[r²SCAN] amorphous InGaZnO4, O atom (neighbours Ga at 1.83 Å (which has 4 O), Ga at 1.90 Å (3 O), In at 2.27 Å (6 O); 4.88 Å from the defect) at an O vacancy holding one H (charge 0; as H on metal; the missing O was bonded to 2 Ga and 1 Zn; nearest metals Ga at 1.9 Å, Zn at 2.5 Å, Ga at 2.9 Å, Ga at 3.0 Å and In at 3.6 Å) (remark: not checked against measurements; a learned potential made the glass; this form is never the stable one in HSE06): ¹⁷O Fermi contact term = -26.7 MHz, ¹⁷O hyperfine principal value (smallest in magnitude) = -14.7 MHz, intermediate-magnitude principal value of the ¹⁷O hyperfine tensor = -14.9 MHz, largest-magnitude ¹⁷O A-tensor principal component = -50.6 MHz